Ca2LiIBr2ClF (P-1) was studied in r2SCAN+rVV10, where its net moment equals 0.00 μB/atom.